{"formula": "HfTaS2Se2", "case": "vanadium replacing hafnium in a sheet, site fraction 1/6", "xc": "DFT (PBEsol)", "remark": "doubtful: the moment doesn't fit the electron count, so bands are partly filled on this k-mesh", "total spin magnetic moment of the cell [Bohr magnetons]": 1.171, "largest atomic spin magnetic moment [Bohr magnetons]": 1.181}
{"formula": "Ge2SeO3", "sg": "P21, monoclinic", "xc": "hybrid DFT (HSE06)", "GeO2–GeSe2 mixing energy (P41212 endmembers as reference) [meV per atom]": 57.31}
{"formula": "Nb3Mo2CrC6", "sg": "C2/m", "xc": "hybrid DFT (HSE06)", "density of electronic states g(E) within roughly 0.4 eV on either side of the Fermi level [states/eV per atom]": 0.346, "spin polarisation of the electronic states near the Fermi level [%]": 0.83, "largest atomic spin magnetic moment [Bohr magnetons]": 2.308}
{"formula": "Ca2AgAuAs2 (11-20)", "sg": "P-6m2, hexagonal", "case": "film 4.4 angstroms in thickness", "xc": "DFT (PBEsol)", "E_vac − E_VBM [eV]": 3.99}
{"formula": "Rh2ZnB (110)", "sg": "Cmcm, orthorhombic", "case": "film 11.2 angstroms in thickness", "xc": "hybrid DFT (HSE06)", "remark": "doubtful: it includes the strain energy of another functional's geometry", "surface energy γ [J/m²]": 2.05}
{"formula": "TaRuCoZn", "sg": "F-43m, cubic", "xc": "SevenNet-0 (machine-learned potential)", "cell volume per atom [Å³ per atom]": 14.0}
{"formula": "Cs2RbCrF6", "sg": "Fm-3m, cubic", "xc": "DFT (r2SCAN)", "remark": "doubtful: the cell and its end members may not have kept one structure", "Rb3CrF6–Cs3CrF6 mixing energy (Fm-3m endmembers as reference) [meV per atom]": -35.42}
{"formula": "NaRhS2", "sg": "R-3m", "case": "neutral O interstitial, 28-atom cell", "xc": "DFT (r2SCAN)", "maximum host-atom displacement [Å]": 0.275}
{"formula": "Cu3SbS4", "sg": "Pmn21", "case": "As substituting for Sb, 1 in 4", "xc": "hybrid DFT (HSE06)", "remark": "doubtful: it includes the strain energy of another functional's geometry", "substitutional energy [eV]": 0.19}
{"formula": "YSc2InN4", "sg": "P2/m, monoclinic", "xc": "r2SCAN+rVV10", "cell volume per atom [Å³ per atom]": 12.5}
{"formula": "Zr2TiVC4", "sg": "R3m", "xc": "DFT (r2SCAN)", "cell volume per atom [Å³ per atom]": 11.3}
{"formula": "Ga2TeSe", "sg": "C2/m, monoclinic", "case": "ultrathin sheet, 3 ML", "xc": "rVV10", "cleavage energy Ecl [J/m²]": 0.32}
{"formula": "ScNi5Ga7", "sg": "C2, monoclinic", "case": "neutral nickel vacancy (next to 6 Ga and 4 Ni), 26-atom simulation cell", "xc": "hybrid DFT (HSE06)", "remark": "doubtful: the average over energy may be far from the value at the Fermi level itself, and can even change the other way", "density of electronic states g(E) within roughly 0.4 eV on either side of the Fermi level [states/eV per atom]": 0.364}
{"formula": "Al6BP7", "sg": "R3m", "case": "neutral P vacancy (site 6 of 7), 42-atom cell", "xc": "DFT (LDA)", "remark": "doubtful: the moment doesn't fit the electron count, so bands are partly filled on this k-mesh", "total spin magnetic moment of the cell [Bohr magnetons]": 0.833, "largest atomic spin magnetic moment [Bohr magnetons]": 0.358}
{"formula": "Y3CoTe (110)", "sg": "P21/m, monoclinic", "case": "film 3.5 angstroms in thickness", "xc": "DFT (r2SCAN)", "computed band gap [eV]": 0.00}
{"formula": "La9Ru4In5", "sg": "I4/mmm, tetragonal", "case": "neutral ruthenium self-interstitial, 36-atom simulation cell", "xc": "DFT (r2SCAN)", "density of electronic states g(E) within roughly 0.4 eV on either side of the Fermi level [states/eV per atom]": 0.655}
{"formula": "CdHg2ZnS4 (11-20)", "sg": "P3m1, trigonal", "case": "film 4.0 angstroms in thickness", "xc": "r2SCAN+rVV10", "electron affinity χ [eV]": 3.89}
{"formula": "LiBC (11-20)", "sg": "P63/mmc, hexagonal", "case": "film 8.2 angstroms in thickness", "xc": "DFT (PBEsol)", "electron affinity χ [eV]": 3.42}
{"formula": "2H-ZnSe", "case": "silver replacing zinc, site fraction 1/18", "experiment": "undoped ZnSe (wurtzite, P63mc): band gap = 2.8 eV (300 K, direct)", "xc": "DD-RSH-CAM", "computed widest DOS gap near the Fermi level EF [eV]": 2.187, "largest atomic spin magnetic moment [Bohr magnetons]": 0.111}
{"formula": "SrCa2Zn2Si2", "sg": "R-3m", "case": "(11-20) surface, 4.2 Å film", "xc": "hybrid DFT (HSE06)", "electron work function [eV]": 2.81}
{"formula": "B20 CoSi", "sg": "P213, cubic", "xc": "hybrid DFT (HSE06)", "computed HOMO-LUMO energy gap ΔEHL [eV]": 0.000}
{"formula": "Ba3Sr3S2Te2Se2", "sg": "P2/m, monoclinic", "xc": "hybrid DFT (HSE06)", "computed band gap [eV]": 2.55}
{"formula": "CsTiTe2", "sg": "C2/c, monoclinic", "xc": "PET-OMat-S+D3(BJ) (machine-learned potential)", "lowest optical-branch frequency at the BZ center (negative for an imaginary mode) [cm⁻¹]": 31.52}
{"formula": "Zr2NbSi2", "sg": "P4/mbm, tetragonal", "xc": "DFT (PBEsol)", "density of electronic states g(E) within roughly 0.2 eV on either side of the Fermi level [states/eV per atom]": 0.424, "polycrystalline shear modulus in the Voigt-Reuss-Hill approximation [GPa]": 111.2, "Young's modulus E in the Hill approximation [GPa]": 271.6, "elastic stiffness constant C11 [GPa]": 322.0, "elastic stiffness constant C12 [GPa]": 89.37, "elastic stiffness constant C13 [GPa]": 101.5}
{"formula": "Au4Ag2Sn3", "sg": "C2/m, monoclinic", "xc": "BEEF-vdW", "density of electronic states g(E) within roughly 0.4 eV on either side of the Fermi level [states/eV per atom]": 0.327}
{"formula": "FePd3Cu (110)", "sg": "Cmcm, orthorhombic", "case": "film 7.6 angstroms in thickness", "xc": "vdW-DF-C09", "net magnetization [μB per atom]": 0.83}
{"formula": "Zr4N3 (100)", "sg": "I4/mmm, tetragonal", "case": "film 11.4 angstroms in thickness", "xc": "DFT (LDA)", "remark": "doubtful: it includes the strain energy of another functional's geometry", "surface energy γ [J/m²]": 1.95}
{"formula": "Ga4Se3S", "sg": "Cm, monoclinic", "xc": "r2SCAN+D3(BJ)", "directionally averaged hole effective mass (harmonic mean) [m₀]": 0.360}
{"formula": "Ba3SrCa2Tc2O12", "sg": "P-4, tetragonal", "xc": "DFT (PBEsol)", "density of electronic states g(E) within roughly 0.4 eV on either side of the Fermi level [states/eV per atom]": 0.517, "Ba2CaTcO6–Sr2CaTcO6 mixing energy (I4/m endmembers as reference) [meV per atom]": 6.005}
{"formula": "MnFe4", "sg": "Fmmm, orthorhombic", "xc": "AM05", "density of electronic states g(E) within roughly 0.2 eV on either side of the Fermi level [states/eV per atom]": 1.033, "spin polarisation of the electronic states near the Fermi level [%]": 43.07, "largest atomic spin magnetic moment [Bohr magnetons]": 2.207}
{"formula": "CaAl2B2O7", "sg": "R32, rhombohedral", "case": "zinc replacing aluminum, site fraction 1/8", "xc": "HISS", "remark": "doubtful: the run may have ended in a false, metastable or unconverged electronic or spin state", "computed widest DOS gap near the Fermi level EF [eV]": 6.566, "computed HOMO-LUMO energy gap ΔEHL [eV]": 0.000, "largest atomic spin magnetic moment [Bohr magnetons]": 0.634}
{"formula": "SrCuO2", "sg": "Cmcm", "case": "Ge substituting for Cu, 1 in 8", "xc": "DFT (PBEsol)", "density of electronic states g(E) within roughly 0.4 eV on either side of the Fermi level [states/eV per atom]": 0.197}